Compound & Case & Theory & Remark & Si-H distance in the transition state (breaking bond) [Å] & Magnitude of the transition state's imaginary frequency (rigid slab) [cm-1] & Net Bader charge on the adsorbate in the transition state [e] & Zero-point correction to the forward barrier [eV] \\
\hline
SiH$_4$(a) → SiH$_3$(a) + H(a) on Si-terminated Mo$_3$Si(110) predosed to a coverage of 6.7 I atoms/nm² & 1.35 nm² cell & rev-vdW-DF2 & the layer rearranges into a higher form than its reference, and a lower one may exist & 2.60 & 264 & -0.62 & -0.08 \\
Si$_3$H$_8$* → SiH$_3$SiHSiH$_3$* + H* on Ru/Si-terminated CsCl-type RuSi(110) with 7.2 Cl/nm² preadsorbed & 0.97 nm² cell & rev-vdW-DF2 & the barrier may be too high, as the path starts above the reactants' lowest state; the surface itself rearranges & 2.53 & 426 & 0.46 & 0.00 \\